Computed values

compound & symmetry & theory & DOS(EF) [per eV per atom] \\
\hline
Ti12ZnAl3 & P4/mmm & DFT (r2SCAN) & 0.91 \\
NiPdAu2Bi6 & P21/c & r2SCAN+rVV10 & 0.46 \\
Ta5Nb2Co6 & R-3m & DFT (r2SCAN) & 0.89 \\
SnTaO3 & C2 & DFT (r2SCAN) & 0.009 \\
Cu7Ga & Fm-3m & DFT (r2SCAN) & 0.25 \\
Sc3TaFe8 & R3m & DFT (r2SCAN) & 0.34 \\
Mg3AuBi & P21/m & DFT (r2SCAN) & 0.31 \\
BaMgAu5Si2 & P4/mmm & DFT (r2SCAN) & 0.32 \\
Ta2Cr3Ge & P63/mmc & DFT (r2SCAN) & 0.31 \\
MgNi4B4 & P42/n & DFT (r2SCAN) & 0.47 \\
FeNiRh4 & Pmmm & DFT (r2SCAN) & 1.18 \\
Y5Co2Sb & Fmmm & DFT (r2SCAN) & 0.51 \\